DFT results

r2SCAN meta-GGA predicts that BaSrMg2 (P4/mmm) has an interband ε2 (3 eV) of 6.3 and an interband ε2 (5 eV) of 1.9. r2SCAN meta-GGA gives MgNiB4 (Pbam) an interband ε2 (0.5 eV) of 41, an interband ε2 (0.75 eV) of 27, an interband ε2 (1 eV) of 16, an interband ε2 (1.25 eV) of 13, an interband ε2 (1.5 eV) of 12 and an interband ε2 (2 eV) of 12. r2SCAN meta-GGA predicts that Mg5Pt6Cu (Immm) has an interband ε2 (0.5 eV) of 48, an interband ε2 (0.75 eV) of 23, an interband ε2 (1 eV) of 16, an interband ε2 (1.25 eV) of 15, an interband ε2 (1.5 eV) of 19 and an interband ε2 (2 eV) of 17. r2SCAN meta-GGA gives Y2CO (R-3m) an interband ε2 (0.5 eV) of 9.4, an interband ε2 (0.75 eV) of 8.3, an interband ε2 (1 eV) of 8.0, an interband ε2 (1.25 eV) of 7.2, an interband ε2 (1.5 eV) of 6.6 and an interband ε2 (2 eV) of 6.4. r2SCAN meta-GGA gives PrCu4Al8 (I4/mmm) an interband ε2 (3 eV) of 21 and an interband ε2 (5 eV) of 6.9. r2SCAN meta-GGA predicts that TiPd5Ag2 (I4/mmm) has an interband ε2 (3 eV) of 15 and an interband ε2 (5 eV) of 5.3. r2SCAN meta-GGA gives ZrPdCu2 (Cmcm) an interband ε2 (0.5 eV) of 36, an interband ε2 (0.75 eV) of 22, an interband ε2 (1 eV) of 23, an interband ε2 (1.25 eV) of 24, an interband ε2 (1.5 eV) of 26 and an interband ε2 (2 eV) of 25. r2SCAN meta-GGA gives La2BiO2 (I4/mmm) an interband ε2 (3 eV) of 2.9 and an interband ε2 (5 eV) of 5.6. r2SCAN meta-GGA predicts that EuOs2P2 (I4/mmm) has an interband ε2 (0.5 eV) of 29, an interband ε2 (0.75 eV) of 27, an interband ε2 (1 eV) of 20, an interband ε2 (1.25 eV) of 16, an interband ε2 (1.5 eV) of 15 and an interband ε2 (2 eV) of 9.9. r2SCAN meta-GGA gives LaWN3 (P4mm) an interband ε2 (3 eV) of 6.2 and an interband ε2 (5 eV) of 7.6. r2SCAN meta-GGA predicts that LuZnSn2 (P4/nmm) has an interband ε2 (0.5 eV) of 83, an interband ε2 (0.75 eV) of 34, an interband ε2 (1 eV) of 21, an interband ε2 (1.25 eV) of 16, an interband ε2 (1.5 eV) of 18 and an interband ε2 (2 eV) of 26. r2SCAN meta-GGA gives ScPd2Si2 (I4/mmm) an interband ε2 (0.5 eV) of 36, an interband ε2 (0.75 eV) of 31, an interband ε2 (1 eV) of 29, an interband ε2 (1.25 eV) of 22, an interband ε2 (1.5 eV) of 15 and an interband ε2 (2 eV) of 13. r2SCAN meta-GGA gives SrAgSn3 (I4mm) an interband ε2 (0.5 eV) of 43, an interband ε2 (0.75 eV) of 33, an interband ε2 (1 eV) of 27, an interband ε2 (1.25 eV) of 21, an interband ε2 (1.5 eV) of 18 and an interband ε2 (2 eV) of 22. r2SCAN meta-GGA gives Ca3Pd2Zn4 (C2/m) an interband ε2 (3 eV) of 5.7 and an interband ε2 (5 eV) of 3.6. r2SCAN meta-GGA gives Cu7Zn2Al2 (Imm2) an interband ε2 (3 eV) of 13 and an interband ε2 (5 eV) of 5.8. r2SCAN meta-GGA gives Mn3Pd4Ga (I4/mmm) an interband ε2 (3 eV) of 15 and an interband ε2 (5 eV) of 6.5. r2SCAN meta-GGA gives Ba2InSn3 (Cm) an interband ε2 (0.5 eV) of 14, an interband ε2 (0.75 eV) of 8.9, an interband ε2 (1 eV) of 8.6, an interband ε2 (1.25 eV) of 10, an interband ε2 (1.5 eV) of 12 and an interband ε2 (2 eV) of 15. r2SCAN meta-GGA predicts that Sc3IrIn3Sn2 (P-62m) has an interband ε2 (3 eV) of 22 and an interband ε2 (5 eV) of 8.4. r2SCAN meta-GGA predicts that Ta2Al3 (Fdd2) has an interband ε2 (0.5 eV) of 61, an interband ε2 (0.75 eV) of 40, an interband ε2 (1 eV) of 29, an interband ε2 (1.25 eV) of 23, an interband ε2 (1.5 eV) of 20 and an interband ε2 (2 eV) of 18. r2SCAN meta-GGA predicts that Ca2Cu3Zn (Fmmm) has an interband ε2 (0.5 eV) of 33, an interband ε2 (0.75 eV) of 10, an interband ε2 (1 eV) of 5.7, an interband ε2 (1.25 eV) of 21, an interband ε2 (1.5 eV) of 16 and an interband ε2 (2 eV) of 7.0. r2SCAN meta-GGA gives Nb7Au (P4/mmm) an interband ε2 (0.5 eV) of 106, an interband ε2 (0.75 eV) of 71, an interband ε2 (1 eV) of 60, an interband ε2 (1.25 eV) of 44, an interband ε2 (1.5 eV) of 36 and an interband ε2 (2 eV) of 29. r2SCAN meta-GGA gives Co3GaAl2 (P4/mmm) an interband ε2 (3 eV) of 10 and an interband ε2 (5 eV) of 8.6. r2SCAN meta-GGA predicts that Ti4PdAl (P4/mmm) has an interband ε2 (3 eV) of 12 and an interband ε2 (5 eV) of 6.6. r2SCAN meta-GGA predicts that Pd2ZrTe4 (Cmcm) has an interband ε2 (0.5 eV) of 41, an interband ε2 (0.75 eV) of 51, an interband ε2 (1 eV) of 53, an interband ε2 (1.25 eV) of 45, an interband ε2 (1.5 eV) of 31 and an interband ε2 (2 eV) of 20.